First-principles data

| compound | symmetry | functional | remark | maximum local moment m_max [μB] | saturation magnetisation μ_0M_s [T] | magnetic energy difference ΔE = E_other − EFM (lowest-energy other order) [meV per magnetic atom] | measured |
|---|---|---|---|---|---|---|---|
| Cr₂CdSe₄ spinel | - | r2SCAN | - | 2.96 | 0.44 | 17 | saturation magnetisation = 0.45 T (extrapolated to 0 K) |
| Ni₅LiO₆ | #12 | r2SCAN | - | 1.59 | 0.00 | -77 | - |
| V₃P₂O₈ | #14 | r2SCAN+U | the magnetic order is undecided | 2.28 | 0.23 | -34 | - |
| CrMg₄LiF₁₂ | #18 | r2SCAN | the magnetic order is undecided | 2.40 | 0.18 | 0.0 | - |